First-principles data

Task: estimate the PET-MAD-S 1.6 (machine-learned potential) result for a (100)-oriented tetragonal CaPdBN surface [P4/nmm, No. 129] (13.1 Å thick).
Answer: surface energy γ 1.32 J m⁻²

Q: What does vdW-DF3-opt2 give for a (110)-oriented monoclinic AlNbO4 surface [C2/c, No. 15] (8.6 Å thick)?
A: The surface energy γ is 1.67 J m⁻².

Task: estimate the DFT (LDA) result for a (100)-oriented tetragonal BaPtSi3 surface [I4mm, No. 107] (11.0 Å thick) (remark: doubtful: it includes the strain energy of another functional's geometry).
Answer: surface energy γ 1.07 J m⁻²

Q: What does DFT-PBEsol give for a (101)-oriented tetragonal RhCu4Al5 surface [P4/m, No. 83] (10.9 Å thick)?
A: The surface energy γ is 1.67 J m⁻².

Q: What does r²SCAN+SOC give for a (100)-oriented triclinic Pt4Cu5Al surface [P-1, No. 2] (8.4 Å thick) (remark: doubtful: it includes the strain energy of another functional's geometry)?
A: The surface energy γ is 1.95 J m⁻².

Q: What does DFT (LDA) give for a (11-20)-oriented rhombohedral MgVN2 surface [R-3m, No. 166] (4.3 Å thick) (remark: doubtful: it includes the strain energy of another functional's geometry)?
A: The surface energy γ is 2.73 J m⁻².

Task: estimate the MACE-MPA-0 (machine-learned potential) result for a (100)-oriented orthorhombic HfMoGe surface [Pnma, No. 62] (10.4 Å thick).
Answer: surface energy γ 2.49 J m⁻²

Q: What does DFT-PBEsol give for a (11-20)-oriented rhombohedral TiTa2NbMo4 surface [R-3m, No. 166] (4.5 Å thick)?
A: The surface energy γ is 2.82 J m⁻².

Q: What does MS-PBEl give for the (101) surface of LaAuO [P4/nmm] (10.6 Å film) (remark: doubtful: it includes the strain energy of another functional's geometry)?
A: The surface energy γ is 0.52 J m⁻².

Q: What does MS0 give for the (001) surface of YRuSn2 [Cmcm] (7.4 Å film) (remark: doubtful: it includes the strain energy of another functional's geometry)?
A: The surface energy γ is 1.32 J m⁻².

Q: What does rev-vdW-DF2 give for the (10-10) surface of Ti2NbRu6Al3 [P-3m1] (11.1 Å film) (remark: doubtful: it includes the strain energy of another functional's geometry)?
A: The surface energy γ is 2.82 J m⁻².

Task: estimate the DFT (r2SCAN) result for a (001)-oriented orthorhombic BaSn2O3 surface [Imma, No. 74] (5.1 Å thick).
Answer: surface energy γ 0.30 J m⁻²

Q: What does hybrid DFT (HSE06) give for a (110)-oriented tetragonal ordered Mg0.5Zn0.5Te surface [I-42d, No. 122] (11.1 Å thick)?
A: The surface energy γ is 0.31 J m⁻².

Task: estimate the DFT-PBEsol result for a (001)-oriented tetragonal Cu2Al surface [I41/amd, No. 141] (22.2 Å thick).
Answer: surface energy γ 1.63 J m⁻²

Q: What does DFT-PBEsol give for a (110)-oriented monoclinic Pd8Al2Sb surface [C2/m, No. 12] (11.6 Å thick)?
A: The surface energy γ is 1.70 J m⁻².

Q: What does DFT (r2SCAN) give for a (100)-oriented tetragonal TaRhCoZn surface [I-4m2, No. 119] (8.0 Å thick)?
A: The surface energy γ is 2.59 J m⁻².